Computed values

Formula; Space group; Functional; States at the Fermi level [per eV per atom]
Ta3Pd3Te14; P21/m; r²SCAN+rVV10; 0.34